Computed values

| Crystal | Symmetry | Functional | Bulk modulus B [GPa] | expt. |
|---|---|---|---|---|
| HfZrCN | P4/mmm | PET-OMat-S (machine-learned potential) | 238 | - |
| SrCa2PbO | P4/mmm | WC | 55 | - |
| Sn2GeSeTe2 | P3m1 | PBE | 31 | - |
| InGaAl2O6 | Cm | SevenNet-0+D3(BJ) (machine-learned potential) | 152 | - |
| ordered Sn0.5Si0.5O2 | C2221 | PBE | 13 | - |
| ferroelectric LiTaO3 | R3c | MACE-MPA-0+D3(BJ) (machine-learned potential) | 128 | bulk modulus = 124.6 GPa (single crystal, 298 K, constant E, Reuss value from measured single-crystal elastic constants) |
| Y3AlF12 | Im-3m | SevenNet-l3i5 (machine-learned potential) | 81 | - |
| Cs5RbO2Br2 | I4/mmm | MACE-MPA-0 (machine-learned potential) | 19 | - |
| K2Na3CuSb2 | R3m | SevenNet-0 (machine-learned potential) | 16 | - |
| HfZrTi2O8 | Pm | PBEsol | 44 | - |
| Na3Ta2NbO9 | P-3m1 | MACE-MPA-0 (machine-learned potential) | 184 | - |
| Ga2Al3As4Sb | R3m | PET-OMat-S (machine-learned potential) | 61 | - |
| In3GaAl2As2Sb4 | C2 | MACE-MPA-0 (machine-learned potential) | 50 | - |
| Ni2AsI | P-6m2 | PET-OMat-S (machine-learned potential) | 79 | - |
| Sc4PdPt3Sb4 | P-43m | MACE-MPA-0 (machine-learned potential) | 109 | - |
| ZrTi3Cr2N6 | P2/m | MACE-MPA-0 (machine-learned potential) | 229 | - |